Simulation summary

HfCuZn in #189, (10-10) slab, slab thickness = 11.7 Å
functional: HSE06 hybrid DFT
remark: doubtful: it includes the strain energy of another functional's geometry
surface energy: 2.2 J/m²

lithium-intercalated graphite (LiC6), (10-10) slab, slab thickness = 7.5 Å
functional: WC
remark: doubtful: it includes the strain energy of another functional's geometry
surface energy: 4.3 J/m²

Y4PtZn2Al in #166, (11-20) slab, slab thickness = 12.4 Å
functional: PET-MAD-S 1.6 (machine-learned potential)
surface energy: 1.1 J/m²

MgCdSTe in R3m, (11-20) surface, 4.3 Å film
functional: AM05
remark: doubtful: it includes the strain energy of another functional's geometry
surface energy: 0.3 J/m²

Sc4Zr5 in #139, (101) slab, slab thickness = 8.1 Å
functional: HSE06 hybrid DFT
remark: doubtful: it includes the strain energy of another functional's geometry
surface energy: 1.6 J/m²

BaWFeP2 in #119, (100) slab, slab thickness = 5.8 Å
functional: DFT-LDA
remark: doubtful: it includes the strain energy of another functional's geometry
surface energy: 1.7 J/m²

PdAuAl4 in #123, (101) slab, slab thickness = 3.4 Å
functional: optB88-vdW
remark: doubtful: it includes the strain energy of another functional's geometry
surface energy: 1.1 J/m²

MoIr4Cu3Al4 in C2, (100) surface, 12.2 Å film
functional: r2SCAN+SOC
remark: doubtful: it includes the strain energy of another functional's geometry
surface energy: 2.3 J/m²